[r²SCAN] CdRhTeO6 (P-31c, No. 163): energy of formation = -1.09 eV per atom